Simulation summary

According to PET-OMat-S (machine-learned potential), a neutral aluminum antisite on the rhodium site (Al_{Rh}) in Hf₃Rh₂PdAl₃ in P31m (pure-element reservoirs, 27-atom supercell) has an E_form of 1.39 eV.

According to PET-OMat-S (machine-learned potential), a neutral nickel antisite on the copper site (Ni_{Cu}) (next to 4 Al, 6 Cu and 2 Ni) in NiCu₅Al₂ in P4/mmm (pure-element reservoirs, 32-atom supercell) has an E_form of -0.29 eV.

At the PET-MAD-S 1.6 (machine-learned potential) level, a neutral S vacancy (next to 1 Hg and 3 Zn) in Hg2ZnSTe2 in Cm (36-atom cell, from the pure elements) shows an E_form of 1.73 eV.

At the DFT-r2SCAN level, the neutral sulfur vacancy (V_{S}) (site 5 of 5) in Cd₂Zn₆S₅Se₃ in P3m1 (pure-element reservoirs, 48-atom supercell) shows an E_form of 4.01 eV.

According to PET-OMat-S (machine-learned potential), a neutral silver antisite on the aluminum site (Ag_{Al}) (site 2 of 3) in Ti₂AgAl₃ in Amm2 (pure-element reservoirs, 36-atom supercell) has an E_form of 0.80 eV.

According to AM05, a neutral aluminum antisite on the phosphorus site (Al_{P}) (site 5 of 7) in InGaAl₅P₇ in R3m (pure-element reservoirs, 42-atom supercell) (remark: doubtful: it includes the strain energy of another functional's geometry) has an E_form of 4.10 eV.

At the DFT-HSE06 level, the neutral phosphorus vacancy (V_{P}) in Sc₃P in Pnma (32-atom supercell, Sc-rich conditions) (remark: doubtful: it includes the strain energy of another functional's geometry) shows an E_form of 0.71 eV.

At the DFT (LDA) level, the neutral tin vacancy (V_{Sn}) (site 6 of 6) in Sn₆Ge₉Si in Cm (pure-element reservoirs, 32-atom supercell) (remark: doubtful: it includes the strain energy of another functional's geometry) shows an E_form of 1.99 eV.